With rev-vdW-DF2, we obtain for CNC(CH₂)NC on N-precovered Ru(0001) (3.9 N/nm²) (periodic surface cell of 1.02 square nanometres) (remark: the layer rearranges into a higher form than its reference, and a lower one may exist; the search may have missed a lower arrangement of the layer) a net Bader charge of the adsorbate of -1.23 e, a work-function difference between the surface with and without the adsorbate of -0.03 eV and a top harmonic vibrational frequency of the adsorbed species of 3092 cm⁻¹. Calculations on BuSH adsorbed on β-Si3N4(0001) with 6.0 NH2 and 6.0 NH per nm² (adsorbed without dissociation, 0.67/nm²) with r2SCAN+rVV10 yield a net Bader charge of the adsorbate of -0.01 e and an adsorption-induced vacuum level shift of -0.05 eV. Calculations on Mo(NtBu)2(NMe2)2 adsorbed on Si(100)-(2×1), with one OH and one H on each dimer, and every OH on the same side of the row (adsorbed without dissociation, 0.42/nm²) with r2SCAN+rVV10 (remark: at best metastable, as a reacted form is lower in r2SCAN+rVV10) yield a net Bader charge of the adsorbate of 0.10 e and an adsorption-induced vacuum level shift of -0.38 eV. With rev-vdW-DF2, we obtain for MoF₂ on F-precovered Mo(110) (3.6 F/nm²) (periodic surface cell of 1.12 square nanometres) a net Bader charge of the adsorbate of -0.72 e, a work-function difference between the surface with and without the adsorbate of -0.07 eV and a top harmonic vibrational frequency of the adsorbed species of 501 cm⁻¹. Calculations on RhH(PF₃)₂* on Al/Rh-terminated RhAl(110) with rev-vdW-DF2 yield a net Bader charge of the adsorbate of -0.85 e, an adsorbate-induced work function change, one adsorbate per 1.01 nm² of 0.24 eV and a top harmonic vibrational frequency of the adsorbed species of 1334 cm⁻¹. Calculations on Al(Me-amd)(CH3) adsorbed on Al/Sc-terminated Al3Sc(111) (Me-amd: N,N'-dimethylacetamidinate) with rev-vdW-DF2 yield a net Bader charge of the adsorbate of -0.05 e, an adsorbate-induced work function change, one adsorbate per 1.16 nm² of -0.92 eV and a top harmonic vibrational frequency of the adsorbed species of 3038 cm⁻¹. With r2SCAN+rVV10, we obtain for atomic O adsorbed on amorphous Al2O3 with 7.2 F per nm² (coverage 0.90 per nm²) (remark: one small patch, and a learned potential made the glass; the surface is metastable, as it has a lower form; a bond of the surface opens) a net Bader charge of the adsorbate of -0.76 e, an adsorption-induced vacuum level shift of 0.12 eV and an adsorbate spin magnetic moment from Hirshfeld partitioning (absolute value) of 0.00 μB. With r2SCAN+rVV10, we obtain for SiH₄ on clean tetragonal SrTiO₃(001) with an outermost TiO₂ layer (adsorbed without dissociation, 0.83/nm²) (remark: the real surface's reconstruction is left out) a net Bader charge of the adsorbate of 0.26 e and an adsorption-induced vacuum level shift of 0.30 eV.